Calculated properties

formula	symmetry	system	method	remark	result
AuAl2	Fm-3m, no. 225	freestanding 1.07-nm-diameter nanowire oriented along the [110] direction, 21-atom Al14Au7 repeat unit	PBEsol + non-self-consistent spin-orbit coupling on rescaled r2SCAN geometries	partly reconstructed from the ideal cut	density of states at the Fermi level 0.425 states/(eV atom)
Ge-I	-	silicon–lithium complex (Si_Ge–Li_i), at the measured lattice, charge +1, C2v symmetry, local vibrational mode: the 2nd highest of 6	GGA-PBEsol	-	harmonic wavenumber (64-site cell, one k-point) 382 cm-1
amorphous Ga-Zn oxide (Ga:Zn = 2:1)	-	O atom (bonded to 2 Ga and 1 Zn; 3.94 Å from the defect) at an O vacancy (charge +2; the missing O was bonded to 3 Ga; nearest metals Ga at 2.0 Å, Ga at 2.5 Å, Ga at 3.1 Å, Ga at 3.5 Å and Ga at 3.5 Å)	HSE06 on r2SCAN geometries	such values missed their lab check; a learned potential made the glass	quadrupole coupling C_Q of ¹⁷O 5.34 MHz
clean (110) surface of tantalum	-	C atom (in C4F2; bonded to F and C, and to 3 Ta of the surface) of reacted hexafluorobutadiene (split into 4 × F (on Ta) and C4F2 (on Ta)), adsorbate coverage of 0.81 per nm²	PBEsol ΔSCF on r2SCAN+rVV10 geometries	its lab check passed, but had no case like this; other products may be lower	core-level C 1s binding energy (from the Fermi level, calibrated to one measured line) 285.36 eV